First-principles data

* O dangling bond (backed by one Ge) with added H near the interface of GeO2 on Ge(110), at a depth of 1.6 Å in amorphous GeO2 from interface 1: r2SCAN (remark: one site in one model; the defect moves or rebonds away from this site; its rebonding leaves an atom further out short of a bond; a lower structure may be missing; not checked against measurements) binding energy (positive if bound) relative to interstitial H 5.6 Å into the amorphous GeO2 (Fermi level at the VBM of Ge) 1.58 eV, binding energy (positive if bound) relative to interstitial H 5.6 Å into the amorphous GeO2 (Fermi level at mid-gap of Ge) 1.71 eV, binding energy (positive if bound) relative to interstitial H 5.6 Å into the amorphous GeO2 (Fermi level at the CBM of Ge) 1.85 eV